| crystal | space group | method | volume [Å³ per atom] |
|---|---|---|---|
| Cs4Mn3(AsF6)F9 | No. 11 | r2SCAN+U | 18.3 |
| SrLa2MnO6 | P21/c | r2SCAN+U | 13.7 |
| Sc2B | No. 164 | DFT (r2SCAN) | 21.5 |
| BiMnInTe4 | No. 156 | r2SCAN+rVV10 | 33.4 |